WPd3In2 [P4/mmm] by AM05 => N(E) within ~0.2 eV of EF 0.544 states/eV per atom
intermetallic Mn₂CoIn [P4mm] by r2SCAN meta-GGA => N(E) within ~0.2 eV of EF 0.780 states/eV per atom, Fermi-surface average of vF 2.715 10⁵ m/s, spin polarization near the Fermi level -48.98 %
calcium scandium selenide CaScSe₂ [P4/mmm], on the lattice of CaYSe2 by DFT-LDA => N(E) within ~0.2 eV of EF 0.451 states/eV per atom, Fermi-surface average of vF 5.262 10⁵ m/s
intermetallic V₂Ir₃Ga [P4/mmm] by DFT (PBEsol) => N(E) within ~0.2 eV of EF 0.799 states/eV per atom, VRH shear modulus G 127.5 GPa, Young's modulus E in the Hill approximation 331.9 GPa, stiffness matrix element C11 518.2 GPa, stiffness matrix element C12 125.2 GPa, stiffness matrix element C13 209.8 GPa
alpha-Ti [P63/mmc], -2.4% uniaxial strain along [1-100], other dimensions held by vdW-DF3-opt2 => N(E) within ~0.2 eV of EF 1.136 states/eV per atom, Fermi-surface average of vF 2.693 10⁵ m/s, E(ε) − E(0) 6.197 meV atom⁻¹, uniaxial stress σ (positive in tension) -4.689 GPa
L21 TiCu₂Al, -3% uniaxial strain along [110] by SCAN => N(E) within ~0.2 eV of EF 0.389 states/eV per atom, Fermi-surface average of vF 5.309 10⁵ m/s
intermetallic AuNiSn [P4/nmm] by WC => N(E) within ~0.2 eV of EF 0.611 states/eV per atom
intermetallic Ta₂CoRu₅ [I4/mmm] by OFR2 => N(E) within ~0.2 eV of EF 1.091 states/eV per atom